Simulation summary

Within BEEF-vdW, Cs2AgF4 (Cmce) is found to have a local spin moment on Ag of 0.51 μB.